{"compound": "AgBC4P2N2", "space_group": "Cmm2", "method": "TPSS", "remark": "doubtful: the cell and its end members may not have kept one structure", "energy of mixing from AgBC4N4 and AgBC4P4 in the P-43m structure [meV/atom]": -28.63}